Calculated properties

With HSE06, we obtain for a neutral Ni vacancy in Sc5Ni2Bi (space group I4/mcm) (32-atom cell, from the pure elements) (remark: doubtful: it includes the strain energy of another functional's geometry) an E$_{form}$ of 1.76 eV.
Calculations on Ag$_{\mathrm{Al}}$ in aluminum diboride (space group P6/mmm, hexagonal) (1 in 24) with GGA-PBEsol yield a DOS within ~0.4 eV of E$_{F}$ of 0.130 states/eV per atom.
Calculations on PtNi$_{12}$Sb$_{3}$ (space group P4/mmm, tetragonal) with optB86b-vdW yield a DOS within ~0.4 eV of E$_{F}$ of 1.171 states/eV per atom.
Calculations on a neutral Ir-on-Si antisite in BaIrRhSi2 (space group I-4m2) (25-atom cell, from the pure elements) with r²SCAN yield an E$_{form}$ of 2.59 eV.
With r²SCAN, we obtain for a two-dimensional crystal of Nb$_{2}$CSe$_{2}$ (space group P$\bar{3}$m1, trigonal) (1 layer) (remark: doubtful: it includes the strain energy of another functional's geometry) an E$_{f}$ of -0.92 eV per atom.
Calculations on a two-dimensional crystal of ZrSn$_{2}$S$_{2}$Se$_{4}$ (space group C2/m, monoclinic) (1 layer) with rVV10 yield an E$_{vac}$ − E$_{CBM}$ of 5.83 eV.
With r²SCAN+SOC, we obtain for GdAuSn(10$\bar{1}$0) (space group P6$_{3}$mc, hexagonal) (4.0 Å film) an electron work function of 4.38 eV.
With GGA-PBEsol, we obtain for Hf$_{\mathrm{Sc}}$ in BaScAu (space group P4/nmm, tetragonal) (1 in 8) a ΔE$_{sub}$ of 0.59 eV.